First-principles data

[DFT (PBEsol)] monoclinic LiAg2TaSe4 (C2, #5): ΔE vs. P-42m order = 177.5 meV per atom
[PET-OMat-S (machine-learned potential)] tetragonal MgAl2Se4 (P-42m, #111), P222 order: ΔE vs. P-42m order = -0.151 meV per atom